PuMgBe$_2$H$_8$ [P-3, #147] | r²SCAN | bare plasma frequency ω$_{pl}$ 0.58 eV | rms band velocity at the Fermi level 1.82 ×10⁵ m/s | electrical resistivity times electron MFP 289 ×10⁻¹⁶ Ω m² | lowest plasma frequency ω$_p$ 0.30 eV | ω$_p$,max 0.68 eV | product of resistivity and electron mean free path along the most favourable axis 218 ×10⁻¹⁶ Ω m²
RbPuMo2O8 [P-3m1] | r²SCAN | density of states effective mass for electrons 7.6 m₀ | N$_c$ at 300 K 5.3e+20 per cm³ | spacing of the two lowest conduction bands in the spin channel of the CBM 0.00 eV | exchange splitting between the conduction band minima of the two spin channels 0.40 eV | hole DOS mass m$_{dh}$ 26 m₀ | valence band effective density of states N$_v$ at 300 K 3.4e+21 per cm³
Ti$_6$CuGa$_5$ [Cmmm, #65] | r²SCAN | bulk modulus B 125 GPa
Ca$_8$PtSn$_2$ [C2/m, #12] | r²SCAN | ħω_p (intraband, unscreened) 1.87 eV | smallest principal value of unscreened ħω_p 1.35 eV | energy of the lowest plasmon mode 10.89 eV | fraction of incident sunlight absorbed by an opaque specimen 50 % | visible light transmittance of a 10 nm film 33 % | width of the photon-energy range with hyperbolic dispersion 0.00 eV
TiZn16 [Cmcm] | r²SCAN | Ti 3d partial density of states at the Fermi level per eV per Ti atom 1.14 | Zn 3d partial density of states at the Fermi level per eV per Zn atom 0.006
FeAl$_2$ [Fddd, #70] | r²SCAN | net magnetization 0.00 μB/atom
PaSnBr$_6$ [C2/m, #12] | r2SCAN+rVV10 | mean atomic volume 35.5 Å^3/atom
YAgO$_3$ [Pbcm, #57] | r²SCAN | non-SOC r2SCAN band gap 1.80 eV
ZrHSCl [R3m] | r2SCAN+rVV10 | energy separation ΔE to the next valence band 1.18 eV
Hf$_3$CBi$_2$ [Immm, #71] | r2SCAN+rVV10 | carbon electric field gradient (V$_{zz}$) -1.39 ×10²¹ V/m² | asymmetry parameter η of the C EFG tensor 0.14 | bismuth electric field gradient (V$_{zz}$) 43.4 ×10²¹ V/m² | asymmetry parameter η of the Bi EFG tensor 0.29 | magnitude of the Bi quadrupole coupling constant 443 MHz | highest pure quadrupole resonance frequency of bismuth 73.4 MHz
Ca$_3$La$_2$Ag$_4$ [P-3m1, #164] | r²SCAN | lanthanum electric field gradient (V$_{zz}$) 0.17 ×10²¹ V/m² | asymmetry parameter η of the La EFG tensor 0.00 | magnitude of the La quadrupole coupling constant 0.852 MHz | highest pure quadrupole resonance frequency of lanthanum 0.182 MHz
C16H14S2 [P-1] | r2SCAN+rVV10 | electron occupation of the 2p subshell per carbon atom 3.0 | C 2p-band center vs. VBM (occupied states) -4.81 eV | electron occupation of the 1s subshell per hydrogen atom 0.7 | H 1s-band center vs. VBM (occupied states) -6.54 eV | electron occupation of the 3p subshell per sulfur atom 4.1 | S 3p-band center vs. VBM (occupied states) -3.05 eV